DFT results

isolated neutral As–Y atom pair, lowest electronic state found, classical scattering by the repulsive part of the potential, by centre-of-mass energy by scalar-relativistic ωB97M-V (remark: not checked against measurements) -> cross section for momentum transfer at an energy of 100 eV 4.58 Å², cross section for momentum transfer at an energy of 300 eV 2.78 Å², cross section for momentum transfer at an energy of 1000 eV 1.47 Å², cross section for momentum transfer at an energy of 3000 eV 0.780 Å²
conversion of the ring species cyclo[C(CH<sub>2</sub>CH<sub>3</sub>)(O)CHCHCHCHCH]* to cyclo[C(CH<sub>2</sub>CH<sub>3</sub>)(O)CCHCHCHCH]* with release of H* onto Mo(321) by harmonic transition-state theory on rev-vdW-DF2 (remark: this method missed its lab check on barriers) -> lg(k<sub>fwd</sub>/s⁻¹) at 200 °C 5.3, lg(k<sub>fwd</sub>/s⁻¹) at 300 °C 6.7, lg(k<sub>fwd</sub>/s⁻¹) at 400 °C 7.7, log10 of the backward rate constant in site⁻¹ s⁻¹ at 300 °C and unit coverages 3.5
an N vacancy near the interface of SiO2 on Si3N4, 2.4 Å into the amorphous Si3N4 from interface 2, at a site bonded to 3 Si by HSE (remark: one site in one model; this method missed its lab check; includes rebonding) -> energy of the vertical 0 → -1 charge transition level measured from the valence band edge of amorphous Si<sub>3</sub>N<sub>4</sub> 3.82 eV, relaxation energy after the vertical transition from charge 0 to -1 1.11 eV, energy of the vertical -1 → 0 charge transition level measured from the valence band edge of amorphous Si<sub>3</sub>N<sub>4</sub> 1.58 eV, relaxation energy after the vertical transition from charge -1 to 0 1.14 eV, 1D configuration coordinate offset ΔQ, charge states 0/-1 2.3 amu^½ Å
bare (-111) surface of monoclinic HfO<sub>2</sub>, O atom (bonded to C, and to Hf of the surface; O-C 1.17 Å, O-surface Hf 2.48 Å; one of 2 alike) of intact adsorbed Mo(CO)6, coverage 0.76 per nm² by PBEsol ΔSCF on r2SCAN+rVV10 geometries (remark: not checked against measurements) -> core-level O 1s binding-energy shift (relative to O bonded to C in gaseous hexacarbonylmolybdenum) -1.72 eV
wurtzite AlN with Sc on 41.7% of the cation sites, (0001) film at +3% biaxial strain, one quasi-random Al28Sc20N48 cell, single domain by GGA-PBEsol (remark: not checked against measurements) -> second-order elastic constant C11 279 GPa, second-order elastic constant C12 167 GPa, second-order elastic constant C13 152 GPa, second-order elastic constant C33 40 GPa, second-order elastic constant C44 136 GPa
gaseous BCl(NMe3), name: chloro(trimethylamine)boron by ωB97X-D3(BJ) -> vibrational zero-point energy 3.461 eV
a-GaZnO (Ga:Zn = 2:1), Ga atom (bonded to 4 O at 1.84 to 1.90 Å), defect-free, quenched sample 1 by r2SCAN with semicore states (remark: such values missed their lab check; a learned potential made the glass) -> ⁷¹Ga quadrupole coupling C_Q (eQV_zz/h) 17.8 MHz
a shorted capacitor of tetragonal (P4mm) PbZr0.5Ti0.5O3 (001) between SrO-ended SrRuO3(001) electrodes, 17 cation planes thick, ending in (Zr,Ti)O2, ordered alloy, cubic perovskite SrRuO3 strained to fit the film, abrupt single-domain model by r2SCAN+rVV10 (remark: not checked against measurements; sensitive to spin; a band edge is near the Fermi level in r2SCAN+rVV10, so carriers may spill into the film) -> electric displacement field (D) at the film midplane 64.0 μC cm⁻²
gaseous As(iPr)Cl2, name: dichloro(isopropyl)arsine by ωB97M-V//ωB97X-D3(BJ) -> As 4p character of the excess-electron orbital in the relaxed anion 77 %, Cl 3p character of the excess-electron orbital in the relaxed anion 19 %, rms radius of the added electron's orbital at the anion equilibrium geometry 1.9 Å
a-InGaO (In:Ga = 2:1), O atom (bonded to 1 In and 2 Ga; to 2 In and 2 Ga without the defect; 3.82 Å from the defect) at interstitial H (charge -1; as a hydroxyl; nearest metals In at 2.4 Å, In at 2.6 Å, In at 2.7 Å, In at 2.8 Å and Ga at 3.1 Å) by r²SCAN (remark: such values missed their lab check; a learned potential made the glass; metals trap two of the electrons, and in HSE06 such forms are almost never as stable as charge +1) -> NQCC C_Q for ¹⁷O 4.91 MHz, quadrupolar asymmetry parameter η<sub>Q</sub> 0.48
Pt(MeCp)Me3 adsorbed on Si0.5Ge0.5(100)-(2×1), with one H on each dimer atom, coverage 0.82 per nm², intact by rev-vdW-DF2//r2SCAN+rVV10 (remark: not checked against measurements; one random arrangement of the alloy) -> energy of adsorption, negative when adsorption is favorable -0.50 eV
Ru(chd)(CO)2 adsorbed on Ru/Si-terminated CsCl-type RuSi(110), chd: 1,3-cyclohexadiene by RPBE//rev-vdW-DF2 (remark: the same calculation in rev-vdW-DF2 missed its lab check) -> ΔE<sub>form</sub> (ref. Ru(s), CH<sub>4</sub>(g), H<sub>2</sub>O(g), H<sub>2</sub>(g)) 10.69 eV
isolated neutral Fe–Sn atom pair, lowest electronic state found, relative to the separate atoms by scalar-relativistic Hartree-Fock (remark: not checked against measurements) -> interatomic potential energy U(r) at r = 1.3 Å 48.08 eV, interatomic potential energy U(r) at r = 1.4 Å 31.82 eV, interatomic potential energy U(r) at r = 1.5 Å 21.41 eV, interatomic potential energy U(r) at r = 1.6 Å 14.65 eV, interatomic potential energy U(r) at r = 1.8 Å 6.715 eV, interatomic potential energy U(r) at r = 2 Å 2.631 eV
gaseous SF2⁺, doublet, cation of: sulfur difluoride by ωB97X-D3(BJ) -> Hirshfeld charge q(S) 0.83 e, Hirshfeld charge q(F) per atom 0.09 e, Hirshfeld atomic spin population of sulfur 0.75, Hirshfeld spin population on each F atom 0.12
C (Fd-3m), N on C's site next to N on C's site, in its lowest form at each charge by DD-r2SCAN -> defect relaxation volume in charge state +1 at E<sub>F</sub> = E<sub>VBM</sub> 0.9 Å³, relaxation volume in charge state +1 with the Fermi level at the conduction band minimum 1.8 Å³, linear strain dependence of the formation energy under in-plane biaxial tension on (001), defect charge +1, Fermi level pinned at the valence band edge -46 meV/%, strain sensitivity of the defect formation energy under [110] uniaxial tensile stress, signed minimum over orientations (q = +1, Fermi level at VBM) -107 meV/%, upper limit over orientations of the formation energy vs. tensile strain slope, uniaxial stress along [110], charge +1, Fermi energy at the valence band edge 62 meV/%
reaction Rh(acac)2* + H* → Rh(acac)* + Hacac* on Al/Rh-terminated RhAl(110), Hacac: acetylacetone (enol), acac: acetylacetonate by harmonic transition-state theory on RPBE//rev-vdW-DF2 (remark: the barrier may be far too high, as the path may not begin at the reactant's lowest pose; only an estimate, as no saddle converged) -> log10 of the forward reaction rate per site in s⁻¹ at unit coverages and 200 °C 1.3, log10 of the forward reaction rate per site in s⁻¹ at unit coverages and 300 °C 3.5, log10 of the forward reaction rate per site in s⁻¹ at unit coverages and 400 °C 5.0, log10 of the backward rate constant in site⁻¹ s⁻¹ at 300 °C and unit coverages 3.9
the gas-phase dissociative ionization e⁻ + Al(O)H → AlO + H⁺ + 2 e⁻ by CCSD(T)//ωB97X-D3(BJ) (remark: not checked against measurements) -> thermodynamic threshold energy at 0 K 16.76 eV
gaseous MoCpF2, name: (cyclopentadienyl)difluoromolybdenum by ωB97M-V//ωB97X-D3(BJ) (remark: not checked against measurements) -> vertical detachment energy of the anion 1.45 eV
gaseous GaMe(Me-amd), name: (N,N'-dimethylacetamidinato)(methyl)gallium by r2SCAN-D4//ωB97X-D3(BJ) (remark: not checked against measurements) -> ionisation energy (vertical) 6.42 eV, adiabatic ionization energy 5.26 eV, vertical electron affinity (VEA) 0.23 eV, electron affinity E(optimized neutral) − E(optimized anion) 0.76 eV, vertical detachment energy of the anion 1.21 eV
the reaction Mo(NH)I3* → Mo(NH)I2* + I* on Mo/N-terminated β-Mo2N(001) by harmonic transition-state theory on rev-vdW-DF2 (remark: this method missed its lab check on barriers; the program warned about an electronic state) -> lg(k<sub>fwd</sub>/s⁻¹) at 200 °C 12.3, lg(k<sub>fwd</sub>/s⁻¹) at 300 °C 12.3, lg(k<sub>fwd</sub>/s⁻¹) at 400 °C 12.3, log10 of the backward rate constant in site⁻¹ s⁻¹ at 300 °C and unit coverages 6.8
the gas-phase dissociation AlH2(vinyl)⁻ → AlH(vinyl) + H⁻ by ωB97M-V//ωB97X-D3(BJ) (remark: not checked against measurements) -> fragmentation energy at 0 K 3.13 eV
extra carbon atom in an interstitial position near the SiO<sub>2</sub>/SiC(11-20) boundary (4H polytype), 4.7 Å into the amorphous SiO2 from interface 1, bonded to 2 O + 1 Si at charge +2, bonded to 1 O + 2 Si at charge -2 by HSE (remark: one site in one model; a metastable level; includes a wider rearrangement of the stack; the defect moves or rebonds away from this site; not converged with the cell's size; this method missed its lab check) -> +1/0 trap level above the valence band edge of amorphous SiO<sub>2</sub> 2.96 eV, E<sub>C</sub> − E<sub>t</sub> (+1/0, a-SiO<sub>2</sub>) 4.51 eV
amorphous InGaZnO4 (cooled at 270 K/ps), Zn atom (neighbours O at 1.95, 2.01 and 2.04 Å; H at 1.59 Å; nearest metal Zn at 2.71 Å; 1.59 Å from the defect) at interstitial H (charge -1; as H on metal; nearest metals Zn at 1.6 Å, Zn at 2.0 Å, In at 2.7 Å, Ga at 2.8 Å and Zn at 3.1 Å) by r²SCAN (remark: such values missed their lab check; a learned potential made the glass; usually not the lowest form at this charge; includes a lasting rearrangement of the glass) -> nuclear quadrupole coupling constant C_Q of ⁶⁷Zn -21.2 MHz, quadrupolar asymmetry parameter η<sub>Q</sub> 0.65
rhombohedral ordered PbZr<sub>0.5</sub>Ti<sub>0.5</sub>O<sub>3</sub> (R3m), point defect Sb<sub>Ti</sub> by DD-RSH-CAM (remark: this method missed its lab check on levels) -> zero-phonon line for hole capture in charge state 0 3.22 eV, relaxation energy for hole capture in charge state 0 0.80 eV, mean energy of the phonons coupled to hole capture by a centre of charge 0 79 meV, classical barrier for nonradiative hole capture in charge state 0 1.82 eV, peak photon energy emitted if hole capture by the 0 charge state is radiative 2.42 eV, luminescence band width at room temperature for capture of a hole by the defect with charge 0 0.62 eV
the first transition state in the aqueous cleavage of the Si-N bond of Si(NH2)3-NHSiH3 (a cluster model of silicon nitride) by H3PO4 with H3O⁺, 3 further explicit waters, etchant at 1 mol/L, its parts already together, associative path; at this point: Si-O forms by ωB97M-V/SMD//B3LYP-D4 -> Si(central)–N(leaving) Wiberg index 0.90, IAO charge on the central Si atom 1.78 e, IAO charge q(N) of the leaving atom -1.16 e, Si-O Wiberg bond order (forming bond) 0.16
gas-phase dissociation In(allyl)Me2 → In(allyl)Me + CH3 by PBE0-D3(BJ)//ωB97X-D3(BJ) (remark: not checked against measurements) -> bond dissociation energy (BDE) at 0 K 2.53 eV
an isolated pair of neutral Mn and Cd atoms, lowest electronic state found by scalar-relativistic r2SCAN -> energy of the next electron configuration found above the lowest at 0.3 Å separation 0.84 eV, energy of the next electron configuration found above the lowest at 0.5 Å separation 0.45 eV, energy of the next electron configuration found above the lowest at 0.6 Å separation 0.41 eV, energy of the next electron configuration found above the lowest at 0.7 Å separation 0.20 eV, energy of the next electron configuration found above the lowest at 0.8 Å separation 0.10 eV, energy of the next electron configuration found above the lowest at 0.9 Å separation 0.28 eV
gaseous SiF3(NH3)⁺, singlet, cation of: amminetrifluorosilicon by ωB97X-D3(BJ) -> vibrational zero-point energy 1.371 eV, lowest harmonic frequency 104 cm^-1, highest harmonic vibrational frequency 3486 cm^-1
gaseous BrCN, name: cyanogen bromide by binary-encounter-Bethe (BEB) theory on Hartree-Fock orbitals with an ωB97M-V threshold (remark: not checked against measurements) -> total ionization cross section at an incident electron energy of 12 eV 0.0437 Å², total ionization cross section at an incident electron energy of 15 eV 0.619 Å², total ionization cross section at an incident electron energy of 20 eV 2.08 Å², total ionization cross section at an incident electron energy of 30 eV 4.22 Å², total ionization cross section at an incident electron energy of 50 eV 6.02 Å², total ionization cross section at an incident electron energy of 70 eV 6.43 Å²
bare TiN(100) substrate compared with an amorphous Si<sub>3</sub>N<sub>4</sub> substrate exposing 4.3 NH<sub>2</sub> and 4.3 NH sites per nm², initial uptake of tricarbonyl(trimethylenemethane)ruthenium after the inhibitor HCOOH (100 Pa; a layer with a one-molecule gap in each cell wherever it stays), precursor at 10 Pa by transition-state theory on rev-vdW-DF2//r2SCAN+rVV10 (no better than guessing on published processes) (remark: this method missed its lab check on sticking probabilities; first steps on ideal surfaces, not a film's selectivity; one patch of a glass that a learned potential made; the limits are for a further step that takes 1 s or no time; the slab has a lower form; this approach missed its lab check on selectivity; uptake on Si3N4 may be too low; uptake on TiN(100) may be too low) -> lower limit of log10 of the uptake rate on TiN(100) over that on Si<sub>3</sub>N<sub>4</sub> at 150 °C -4.2, lower limit of log10 of the uptake rate on TiN(100) over that on Si<sub>3</sub>N<sub>4</sub> at 250 °C -3.7, lower limit of log10 of the uptake rate on TiN(100) over that on Si<sub>3</sub>N<sub>4</sub> at 350 °C -3.4, log10 of the TiN(100)/Si<sub>3</sub>N<sub>4</sub> uptake rate ratio, upper limit, at 150 °C 3.3, log10 of the TiN(100)/Si<sub>3</sub>N<sub>4</sub> uptake rate ratio, upper limit, at 250 °C 2.3, log10 of the TiN(100)/Si<sub>3</sub>N<sub>4</sub> uptake rate ratio, upper limit, at 350 °C 1.6
the (113)[1-10] symmetric tilt grain boundary in C11b MoSi2 by r2SCAN + Landauer transport (remark: this method missed its lab check on pure metals' clean boundaries; sensitive to the cell, as the crystal has few channels; may not be converged) -> specific resistance 20.4 fΩ m², mean electron reflectance 73.3 %, Landauer conductance per unit area 0.03594 ×10¹⁵ S/m²
the aqueous cleavage of the Si-Ge bond of SiF3-GeH3 (a cluster model of SiGe) by HF2⁻, 3 further explicit waters, etchant at 1 mol/L, associative path by PBE0-D3(BJ)/SMD//B3LYP-D4 (remark: this method missed its lab check) -> free energy of the pre-reaction complex with respect to the isolated reactants at 25 °C 29.0 kJ mol⁻¹, relative Gibbs energy of TS1 (Si-F formation, 25 °C, separated reactants taken as zero) 31.0 kJ mol⁻¹, Gibbs free energy at 25 °C of adduct intermediate Int1 referenced to the infinitely separated reactants -8.7 kJ mol⁻¹, free energy of the Si–F bond-forming/H-transfer transition state TS2 at 25 °C relative to the reactants at infinite separation 14.0 kJ mol⁻¹, ΔG(IM2) relative to isolated reactants (adduct, T = 25 °C) -1.7 kJ mol⁻¹, free energy at 25 °C of the third activated complex (cleavage of the Si-Ge bond) with the separated reactants taken as zero 35.9 kJ mol⁻¹